[hybrid DFT (HSE06)] 4H-silicon carbide, P_Si–V_C, at the h site of Si and the k site of C, spin moment 1 μB in charge state 0 and 0 μB in charge state -1 (remark: such values missed their lab check): photoluminescence linewidth at 0 K for recombination of a valence-band hole with the defect in charge state -1 = 0.35 eV